Calculated properties

Compound	Case	Method	Remark	Pt 4f7/2 binding energy (referenced to the Fermi level, calibrated to one measured line) [eV]	Pt 4f7/2 relative binding energy (substrate line set to zero) [eV]
bare (111)-oriented platinum surface	surface Pt atom (bonded to H and 9 Pt, and to Si of the adsorbate; 0.2 Å above the adsorbate-free surface's top heavy atom; one of 6 alike) beside reacted trisilylamine (split into H3NSi3 (on Pt) and 6 × H (on Pt)), adsorption density 0.94 nm⁻²	RPBE ΔSCF on r²SCAN+rVV10 geometries	its lab check passed, but had no case like this; other products may be lower	71.70	0.64